When Zr4Ni4LiAg (P4/m, No. 83) is calculated with DFT-LDA (remark: doubtful: it includes the strain energy of another functional's geometry), the ΔH_mix relative to Zr2Ni2Ag (P4/mbm) and Zr2Ni2Li (P4/mbm) is -4.067 meV per atom.